Simulation summary

We ran DFT-LDA on Au incorporated on the Mg sublattice (AuMg) in MgZnSi2P4 in #82 (1 in 5) (remark: doubtful) and found that its total spin moment ms of the cell is 0.246 μB and its highest spin magnetic moment among all atomic sites is 0.039 μB.

When Fe16Co4Ni11Pt in #69 is calculated with r2SCAN meta-GGA, the DOS within ~0.4 eV of EF is 0.742 states/eV per atom, the spin polarization ratio near the Fermi energy is -63.58 % and the highest spin magnetic moment among all atomic sites is 3.041 μB.